Computed values

| Compound | Space group | System | Method | Remark | Result |
|---|---|---|---|---|---|
| zinc metagermanate ilmenite | - | ε_[1$\bar{1}$00] = +2%, uniaxial | GGA-PBE | doubtful | harmonic mean of the directional hole effective masses 2.788 mₑ |
| ordered Si$_{0.5}$Ge$_{0.5}$ | Imm2 | - | GGA-PBE | - | average volume per atom 22.1 Å3/atom |
| BaSr$_{2}$Cr$_{6}$O$_{12}$ | P$\bar{6}$ | - | PBE+U | - | formation energy from the elements -2.54 eV atom⁻¹ |
| Fe3PtPdNi | Pmm2 | - | GGA-PBE | - | lattice parameter a 2.671 angstrom; cell length b 3.695 angstrom; length of lattice vector c 7.972 angstrom; density ρ 11.14 g/cm^3; average distance from each atom to its closest neighbor 2.548 angstrom |
| CsTlHfF$_{6}$ | P3m1 | - | GGA-PBEsol | - | density ρ 6.373 g/cm^3; average distance from each atom to its closest neighbor 2.200 angstrom; lattice parameter a 6.226 angstrom; length of lattice vector c 4.888 angstrom; Tl-site bond length averaged over the 12 nearest neighbours 3.160 angstrom |
| Ba$_{2}$SbVO$_{6}$ | P4/mmm | ↑↓↑↓ spin stacking of (100) planes | GGA-PBE | doubtful: the average over energy may be far from the value at the Fermi level itself, and can even change the other way | mean density of states in a window of roughly ±0.4 eV centred on E$_{F}$ 0.344 states/eV per atom |
| RhCo | P$\bar{6}$m2 | under biaxial strain of +1.2% in the (10$\bar{1}$0) plane | rSCAN | - | calculated energy band gap 0.00 eV |
| Nb3Mo3Co7 | R3m | +2% uniaxial strain along [0001] | GGA-PBE | - | mean density of states in a window of roughly ±0.4 eV centred on E$_{F}$ 1.308 states/eV per atom; strain energy 6.038 meV per atom; uniaxial stress (+ tensile, − compressive) 7.195 GPa |